With GGA-PBEsol, we obtain for WMoP2As2 [Cm, #8] (+1% biaxial strain parallel to (100)) an electronic DOS in a window of about ±0.2 eV centered on the Fermi energy of 0.191 states/eV per atom, an energy difference ΔE with respect to the unstrained lattice of 3.234 meV atom⁻¹ and a direction-averaged in-plane stress σ_ip (positive for tension) of 3.383 GPa.

With rev-vdW-DF2, we obtain for ordered TiCl1.5I1.5 [Amm2, #38] (remark: doubtful) an electronic DOS in a window of about ±0.2 eV centered on the Fermi energy of 0.550 states/eV per atom and a spin polarization near E_F of 36.14 %.